Calculated properties

Compound  Symmetry  Case  Theory  Remark  Result
ordered Sn₀.₁Si₀.₉  R3m  -  PET-MAD-S 1.6 (machine-learned potential)  -  bulk elastic modulus 80 GPa
Ir₂NbMoO₈  Pm  -  PBE  doubtful  DOS within ~0.4 eV of EF 0.436 states/eV per atom; maximum local spin moment 1.410 Bohr magnetons
ScTaSbP  P-6m2  P-6m2 order with 30% unlike pairs  RPBE  -  DOS within ~0.4 eV of EF 0.397 states/eV per atom
YSc₃In₂N₆  Pmm2  -  PET-MAD-S 1.6+D3(BJ) (machine-learned potential)  without LO-TO splitting  top zone-centre optical mode 651 cm⁻¹